DFT results

ZnCd5Se4Te2 [Cm], neutral vacant selenium site (site 3 of 4), 36-site supercell, all Δμ = 0 relative to the elemental phases | PBEsol | defect formation enthalpy ΔHf: 2.65 eV
(010) In2Rb2As2O surface [C2/m], film 4.3 angstroms in thickness | MACE-MPA-0 (machine-learned potential) | surface energy: 0.38 J/m2
Nb6O [C2/m], neutral vacant niobium site (site 2 of 2), 28-atom supercell | r2SCAN | mean density of states in a window of roughly ±0.4 eV centred on EF: 0.720 states/eV per atom
Rh5Mo3 [Amm2], neutral rhodium-on-molybdenum antisite defect (site 3 of 3), Rh-rich limit, 32-atom supercell | SevenNet-l3i5 (machine-learned potential) | defect formation enthalpy ΔHf: -0.31 eV
(010) ZnCs2Si surface [Cmcm], film 19.4 angstroms in thickness | HSE12s | computed Eg: 0.00 eV
Rb2Co2NiS4 [Fmmm] | PBEsol | net magnetic moment μ: 0.22 μB/atom
Cd3PbSSe3 [Pmm2], copper substitutional on lead, 1-in-4 replacement | r2SCAN+rVV10 | computed largest gap near EF: 0.946 eV | computed HOMO-LUMO energy gap ΔEHL: 0.000 eV
HgMgTe2 [I-42d] | r2SCAN+D3(BJ) | ΔHf: -0.59 eV per atom
(100) GaZn2Ti3 surface [Cmmm], film 7.9 angstroms in thickness | r2SCAN | mean NN distance: 2.711 angstrom | slab thickness d between the centres of the outermost atoms: 5.936 angstrom | shortest interatomic distance: 2.681 angstrom
Cs2GeBrCl4I [I4mm] | r2SCAN | ΔHf: -1.50 eV per atom
WPt8 [I4/mmm] | WC (remark: doubtful: it includes the strain energy of another functional's geometry) | ΔHf: -0.21 eV per atom
(11-20) CuYSi surface [P-6m2], film 8.1 angstroms in thickness | TM | computed Eg: 0.00 eV
NiY2N2 [I4/mmm] | PBEsol | mean density of states in a window of roughly ±0.2 eV centred on EF: 0.252 states/eV per atom | GH: 91.45 GPa | Young's modulus (Voigt–Reuss–Hill average): 229.4 GPa | elastic stiffness constant C11: 288.4 GPa | elastic stiffness constant C12: 95.57 GPa | elastic stiffness constant C13: 70.37 GPa
(110) Ru3Ti5 surface [P4/mmm], film 8.6 angstroms in thickness | PBEsol | WF: 4.38 eV
(100) PdGdKO3 surface [C2/m], film 12.5 angstroms in thickness | HSEsol | ionization potential (IP): 4.34 eV
Zn3Hf3N [Fd-3m], cobalt substitutional on zinc (12-fold site), 1-in-12 replacement | HSE06 | mean density of states in a window of roughly ±0.4 eV centred on EF: 0.458 states/eV per atom
Nb2TiGe [Cmcm] | r2SCAN | average distance d_avg from Nb to the 11 nearest atoms: 2.859 angstrom
MgMnRhPt, (110) film, about 9 Å thick, with Zn for the outermost Mg | PBEsol | WF: 4.76 eV
GaZnMg [C2/m] | r2SCAN | mean density of states in a window of roughly ±0.4 eV centred on EF: 0.284 states/eV per atom
SnPd9Hf2 [P4/mmm], neutral palladium-on-hafnium antisite defect, 24-site supercell, all Δμ = 0 relative to the elemental phases | r2SCAN-L (remark: doubtful: it includes the strain energy of another functional's geometry) | defect formation enthalpy ΔHf: 3.18 eV
GaCu3La2Ge4 [P-4m2], neutral copper-on-germanium antisite defect (site 1 of 3), 30-site supercell, all Δμ = 0 relative to the elemental phases | PET-MAD-S 1.6 (machine-learned potential) | defect formation enthalpy ΔHf: 0.46 eV
MgZn2Se2Te [Cm], (010) surface, 6.2 Å film | r2SCAN | ionization potential (IP): 5.88 eV
Al3CuNi2Y3 [P-62m] | r2SCAN | computed Eg: 0.00 eV
AlCu2, slab cut parallel to the (001) plane, approx. thickness 11 Å, In instead of the outermost Al | HISS | mean density of states in a window of roughly ±0.2 eV centred on EF: 0.269 states/eV per atom